First-principles data

Q: What does ωB97X-D3(BJ) give for the prereaction complex for gas-phase formation of Ta(CH$_3$CH$_2$O)Br$_4$ and HBr from TaBr$_5$ and CH$_3$CH$_2$OH by protonolysis (multiplicity = 1)?
A: The entropy at 298 K and 1 bar relative to the separated reactants is -158.0 J/(mol K) and the total Hirshfeld charge on the first reactant's atoms is -0.23 e.

Q: What does ωB97X-D3(BJ) give for an intermediate of the gas-phase oxidative addition Ru(Me-amd)2(CO) + CH4 → RuH(Me-amd)2(CH3)(CO) (singlet, with both the old and the new bonds; Me-amd: N,N'-dimethylacetamidinate)?
A: The entropy at 298 K and 1 bar relative to the separated reactants is -128.9 J/(mol K) and the total Hirshfeld charge on the first reactant's atoms is -0.04 e.

Task: estimate the ωB97X-D3(BJ) result for the prereaction complex for gas-phase formation of MoO$_2$(NH$_2$)$_2$ and HCl from MoO$_2$(NH$_2$)Cl and NH$_3$ by protonolysis (multiplicity = 1).
Answer: entropy at 298 K and 1 bar relative to the separated reactants -143.7 J/(mol K) and total Hirshfeld charge on the first reactant's atoms -0.23 e

Q: What does ωB97X-D3(BJ) give for the reactant complex of the gas-phase protolysis SiH3N(CH3)2 + CH3C(O)OH → SiH3OC(CH3)(O) + HN(CH3)2 (singlet)?
A: The entropy at 298 K and 1 bar relative to the separated reactants is -162.8 J/(mol K) and the total Hirshfeld charge on the first reactant's atoms is 0.10 e.

Q: What does ωB97X-D3(BJ) give for the reactant complex of the gas-phase abstraction Ru(cymene)(chd) + CH3 → Ru(cyclo[CH2CHCHCHCHCH])(cymene) + CH4 (doublet; chd: 1,3-cyclohexadiene, cymene: p-cymene)?
A: The entropy at 298 K and 1 bar relative to the separated reactants is -104.5 J/(mol K), the total Hirshfeld charge on the first reactant's atoms is -0.01 e and the net spin population on the first reactant's atoms is 0.03.

Task: estimate the ωB97X-D3(BJ) result for the product complex of the gas-phase ligand exchange Co(acac)2 + Si2H6 → CoH(acac) + CH3C(O)CHC(CH3)OSiH2SiH3 (quartet; acac: acetylacetonate).
Answer: entropy at 298 K and 1 bar relative to the separated reactants -154.6 J/(mol K), total Hirshfeld charge on the first reactant's atoms 0.11 e and net spin population on the first reactant's atoms 2.93

Q: What does ωB97X-D3(BJ) give for the product complex of the gas-phase ligand exchange InH2(CH3) + AlH3 → InH3 + AlH2(CH3) (singlet)?
A: The entropy at 298 K and 1 bar relative to the separated reactants is -149.7 J/(mol K), the In-Al distance (additional bond between the two reactants) is 2.74 Å, the In-Al Mayer bond order (additional bond between the two reactants) is 0.31, the In-H distance (additional bond between the two reactants) is 1.92 Å, the In-H Mayer bond order (additional bond between the two reactants) is 0.40 and the H-Al distance (additional bond between the two reactants) is 1.75 Å.

Q: What does ωB97X-D3(BJ) give for the product complex of the gas-phase silylation Rh(CH2CHCH2)3 + Si2Cl6 → Rh(CH2CHCH2)2(SiCl3) + SiCl3CH2CHCH2 (singlet)?
A: The entropy at 298 K and 1 bar relative to the separated reactants is -196.9 J/(mol K) and the total Hirshfeld charge on the first reactant's atoms is 0.21 e.

Task: estimate the ωB97X-D3(BJ) result for the pre-reactive complex for the oxidative addition reaction W(CO)$_5$ + HBr → WHBr(CO)$_5$ in the gas phase (multiplicity = 1).
Answer: entropy at 298 K and 1 bar relative to the separated reactants -116.0 J/(mol K) and total Hirshfeld charge on the first reactant's atoms -0.24 e

Task: estimate the ωB97X-D3(BJ) result for an intermediate of the gas-phase ligand exchange Zr(N(CH3)2)4 + AlH3 → ZrH(N(CH3)2)3 + AlH2(N(CH3)2) (spin multiplicity 1, containing both the breaking and the forming bonds).
Answer: entropy at 298 K and 1 bar relative to the separated reactants -173.7 J/(mol K), Zr-Al distance (additional bond between the two reactants) 3.01 Å, Zr-Al Mayer bond order (additional bond between the two reactants) 0.22 and total Hirshfeld charge on the first reactant's atoms 0.18 e

Q: What does ωB97X-D3(BJ) give for the product complex of the gas-phase ligand exchange Ti(CH3)2I2 + Al(CH3)3 → Ti(CH3)3I + Al(CH3)2I (singlet)?
A: The entropy at 298 K and 1 bar relative to the separated reactants is -170.9 J/(mol K), the I-Al distance (additional bond between the two reactants) is 2.64 Å, the I-Al Mayer bond order (additional bond between the two reactants) is 0.59 and the total Hirshfeld charge on the first reactant's atoms is 0.09 e.

Q: What does ωB97X-D3(BJ) give for the prereaction complex for gas-phase formation of MoO$_2$(OOH)F and HF from MoO$_2$F$_2$ and H$_2$O$_2$ by protonolysis (multiplicity = 1)?
A: The entropy at 298 K and 1 bar relative to the separated reactants is -158.0 J/(mol K) and the total Hirshfeld charge on the first reactant's atoms is -0.14 e.

Q: What does ωB97X-D3(BJ) give for the prereaction complex for the ligand exchange Ni(C$_2$H$_5$)Cl(g) + Zn(C$_2$H$_5$)$_2$(g) → Ni(C$_2$H$_5$)$_2$(g) + Zn(C$_2$H$_5$)Cl(g) (multiplicity = 1)?
A: The entropy at 298 K and 1 bar relative to the separated reactants is -179.1 J/(mol K), the Ni-C distance (additional bond between the two reactants) is 2.34 Å, the Ni-C Mayer bond order (additional bond between the two reactants) is 0.24, the Ni-H distance (shorter additional bond between the two reactants) is 1.94 Å, the Ni-H Mayer bond order (shorter additional bond between the two reactants) is 0.13 and the Ni-H distance (longer additional bond between the two reactants) is 1.95 Å.

Task: estimate the ωB97X-D3(BJ) result for the reactant complex of the gas-phase abstraction Ni(EtCp)2 + CH3 → Ni(cyclo[C(CH2CH2)CHCHCHCH])(EtCp) + CH4 (S = 1/2).
Answer: entropy at 298 K and 1 bar relative to the separated reactants -163.6 J/(mol K), Ni-C distance (additional bond between the two reactants) 1.93 Å, Ni-C Mayer bond order (additional bond between the two reactants) 1.01, total Hirshfeld charge on the first reactant's atoms 0.09 e and net spin population on the first reactant's atoms 1.08

Task: estimate the ωB97X-D3(BJ) result for the product complex formed when WF$_6$ is protonolyzed by CH$_3$C(O)OH in the gas phase to W(CH$_3$C(O)O)F$_5$ and HF (multiplicity = 1).
Answer: entropy at 298 K and 1 bar relative to the separated reactants -137.8 J/(mol K) and total Hirshfeld charge on the first reactant's atoms -0.16 e

Q: What does ωB97X-D3(BJ) give for the reactant complex of the gas-phase protolysis Pt(CH3)(cod)(OH) + H2O → Pt(cod)(OH)2 + CH4 (singlet; cod: 1,5-cyclooctadiene)?
A: The entropy at 298 K and 1 bar relative to the separated reactants is -118.7 J/(mol K) and the total Hirshfeld charge on the first reactant's atoms is 0.10 e.

Q: What does ωB97X-D3(BJ) give for the reactant complex of the gas-phase abstraction Ti(N(CH3)2)3Cp + OH → Ti(CH3NCH2)(N(CH3)2)2Cp + H2O (S = 1/2)?
A: The entropy at 298 K and 1 bar relative to the separated reactants is -161.5 J/(mol K), the Ti-O distance (additional bond between the two reactants) is 1.88 Å, the Ti-O Mayer bond order (additional bond between the two reactants) is 1.10, the total Hirshfeld charge on the first reactant's atoms is 0.21 e and the net spin population on the first reactant's atoms is 1.01.

Task: estimate the ωB97X-D3(BJ) result for the reactant complex of the gas-phase ligand exchange SnH3Cl + AlH3 → SnH4 + AlH2Cl (singlet).
Answer: entropy at 298 K and 1 bar relative to the separated reactants -120.0 J/(mol K) and total Hirshfeld charge on the first reactant's atoms 0.24 e

Q: What does ωB97X-D3(BJ) give for the ScBr$_3$···SiHCl$_3$ precursor complex on the gas-phase silylation pathway to Sc(SiCl$_3$)Br$_2$ + HBr (multiplicity = 1)?
A: The entropy at 298 K and 1 bar relative to the separated reactants is -156.3 J/(mol K), the Sc-Cl distance (additional bond between the two reactants) is 2.59 Å, the Sc-Cl Mayer bond order (additional bond between the two reactants) is 0.39 and the total Hirshfeld charge on the first reactant's atoms is -0.29 e.

Task: estimate the ωB97X-D3(BJ) result for the reactant complex of the gas-phase ligand exchange Rh(hfac)(CO)2 + BH3 → RhH(CO)2 + BH2OC(CF3)(CHC(CF3)(O)) (singlet; hfac: hexafluoroacetylacetonate).
Answer: entropy at 298 K and 1 bar relative to the separated reactants -133.9 J/(mol K), Rh-B distance (additional bond between the two reactants) 2.42 Å, Rh-B Mayer bond order (additional bond between the two reactants) 0.38 and total Hirshfeld charge on the first reactant's atoms 0.28 e

Q: What does ωB97X-D3(BJ) (ωB97X-V for some structures) give for the reactant complex of the gas-phase oxygen transfer MoCp(CO)(NO) + N2O → MoOCp(CO)(NO) + N2 (multiplicity = 1)?
A: The entropy at 298 K and 1 bar relative to the separated reactants is -150.7 J/(mol K).

Q: What does ωB97X-D3(BJ) give for the reactant complex of the gas-phase abstraction Nb(CH3)3Cl2 + CH3 → Nb(CH3)3Cl + CH3Cl (doublet)?
A: The entropy at 298 K and 1 bar relative to the separated reactants is -118.1 J/(mol K), the Nb-C distance (additional bond between the two reactants) is 3.15 Å, the Nb-C Mayer bond order (additional bond between the two reactants) is 0.17, the total Hirshfeld charge on the first reactant's atoms is -0.08 e and the net spin population on the first reactant's atoms is 0.12.

Q: What does ωB97X-D3(BJ) give for the pre-reaction complex of the gas-phase protolysis WO(OH)F₃ + H₂O → WO(OH)₂F₂ + HF (multiplicity: singlet)?
A: The entropy at 298 K and 1 bar relative to the separated reactants is -156.1 J/(mol K) and the total Hirshfeld charge on the first reactant's atoms is -0.20 e.

Task: estimate the ωB97X-D3(BJ) result for the reactant complex of the gas-phase abstraction Zn(CH3)2 + Cl → Zn(CH2)(CH3) + HCl (doublet).
Answer: entropy at 298 K and 1 bar relative to the separated reactants -81.6 J/(mol K), Zn-Cl distance (additional bond between the two reactants) 2.13 Å, Zn-Cl Mayer bond order (additional bond between the two reactants) 0.98, total Hirshfeld charge on the first reactant's atoms 0.35 e and net spin population on the first reactant's atoms 0.97